With r²SCAN, we obtain for RhPSe [Pca21, orthorhombic] a computed minimum direct band gap of 1.72 eV. With r²SCAN, we obtain for Sc4PNS2 [P2/m, monoclinic] a ħω_p of 3.75 eV, a root-mean-square Fermi velocity of 5.11 ×10⁵ m/s, a λ × ρ0 of 18.7 ×10⁻¹⁶ Ω m², a lowest free-carrier plasma energy of 3.39 eV, a maximum plasma frequency of 4.03 eV and a product of resistivity and electron mean free path along the most favourable axis of 16.5 ×10⁻¹⁶ Ω m². With r2SCAN shifted to the HSE06 gap, we obtain for LaNdAl2O6 [Imm2, orthorhombic] (remark: 4f levels left out) a direct absorption edge (α = 1 μm⁻¹) of 5.86 eV, a computed offset of the absorption onset above the band gap of 0.68 eV, a direct absorption edge (α = 10 μm⁻¹) of 6.48 eV, an absorption coefficient at 589 nm from direct transitions of 0.00 per μm and an ideal PCE at 0.5 μm absorber thickness (direct transitions only) of 0.0 %. Calculations on LiBiOS [Pca21] with r2SCAN+rVV10 yield a dNN(Li–O) of 1.90 Å, a dNN(Bi–O) of 2.04 Å and a dNN(Bi–S) of 2.77 Å. Calculations on LaMgPtAu [R3m, rhombohedral] with r²SCAN yield an occupation n_5d per La atom of 2.3, a band center ε_5d − EF of occupied La states of -2.71 eV, an occupation n_4f per La atom of 0.2, a band center ε_4f − EF of occupied La states of -2.40 eV, an occupation n_5d per Pt atom of 9.2 and a band center ε_5d − EF of occupied Pt states of -3.12 eV. Calculations on Sr2SnGeN [P21/m, monoclinic] with HSE yield a computed energy gap including spin-orbit interaction of 0.00 eV. Calculations on YMg2Au [Cmcm, orthorhombic] with r²SCAN yield a N(EF) of 0.58 per eV per atom. Calculations on BaCu2Au3 [P6/mmm, hexagonal] with r²SCAN yield a second-order elastic constant C11 of 98.1 GPa, a second-order elastic constant C12 of 75.7 GPa, a second-order elastic constant C13 of 83.5 GPa, a second-order elastic constant C33 of 151 GPa and a second-order elastic constant C44 of 34.9 GPa. Calculations on HfMn4Ge6 [Fmm2] with r²SCAN yield a volumetric mass density of 7.94 g/cm³. With r²SCAN, we obtain for BaRhBN [P4/nmm, tetragonal] a Ba-5d N(EF) per eV per Ba atom of 0.10, a Rh-4d N(EF) per eV per Rh atom of 1.26, a B-2p N(EF) per eV per B atom of 0.079 and a N-2p N(EF) per eV per N atom of 0.50. With r2SCAN+rVV10 shifted to the HSE06 gap, we obtain for Ta4OTe9I4 [C2/c] a long-wavelength index of refraction of 3.14, a high-frequency dielectric constant of 9.83, a real refractive index (589 nm) of 3.94, an optical birefringence (λ → ∞) of 0.402, a birefringence at a wavelength of 589 nm of 0.828 and a direct absorption edge (α = 1 μm⁻¹) of 1.41 eV. Calculations on Ni2CuAu [I-4m2, tetragonal] with HSE yield a computed VBM–CBM gap of 0.00 eV. Calculations on ordered YTe0.2S0.8 [C2/m, monoclinic] with r²SCAN yield a mean Bader charge on yttrium atoms of 1.69 e, a mean Bader charge on tellurium atoms of -1.47 e and a mean Bader charge on sulfur atoms of -1.75 e. Calculations on CuAgGa2 [R3m] with r²SCAN yield a Cu-site Vzz of -0.76 ×10²¹ V/m², an EFG asymmetry parameter η at the Cu site of 0.00, a magnitude of e²qQ/h at the Cu site of 4.03 MHz, a max. NQR freq. (Cu) of 2.01 MHz, an Ag-site Vzz of 1.49 ×10²¹ V/m² and an EFG asymmetry parameter η at the Ag site of 0.00. Calculations on LiY2Os [Fm-3m, cubic] with r²SCAN yield a real permittivity ε′ at 633 nm of 1.8 and an imaginary part of the dielectric function at 633 nm of 18. Calculations on RbTl3Br4 [Cmmm, orthorhombic] with r2SCAN+rVV10 yield a mean atomic volume of 37.0 Å³ per atom.